r²SCAN gives Na3Ca2TaO6 (Fddd) a shear modulus G of 60 GPa and an E of 148 GPa.
r²SCAN gives NaCo4Be2As2 (P4/mmm) a shear modulus G of 46 GPa and an E of 103 GPa.
r²SCAN predicts that InZr₃ (Cmcm, orthorhombic) has a shear modulus G of 34 GPa and an E of 92 GPa.
r²SCAN gives La2Pd3O9 (I23) a shear modulus G of 55 GPa and an E of 138 GPa.
r²SCAN predicts that Y5ZrAl3Si6 (Cmmm) has a shear modulus G of 68 GPa and an E of 167 GPa.
r2SCAN+U gives Ni₃SiO₅ (C2/m, monoclinic) a shear modulus G of 93 GPa and an E of 239 GPa.
r2SCAN+U predicts that MnSi₂O₅ (C2/c, monoclinic) has a shear modulus G of 72 GPa and an E of 187 GPa.
r2SCAN+rVV10 predicts that Bi₃Nd₂Ba₂ (R3̄m, rhombohedral) has a shear modulus G of 12 GPa and an E of 30 GPa.
r²SCAN gives Mg₄Sr₃ON₄ (P2/m, monoclinic) a shear modulus G of 56 GPa and an E of 138 GPa.
r²SCAN predicts that ZnAg₄Cu₁₈Pt₈Ca (P4/mmm, tetragonal) has a shear modulus G of 53 GPa and an E of 142 GPa.
r2SCAN+rVV10 gives TaMn₂Si (Fm3̄m, cubic) a shear modulus G of 132 GPa and an E of 340 GPa.
r²SCAN gives BaGeC2 (Cmcm) a shear modulus G of 43 GPa and an E of 107 GPa.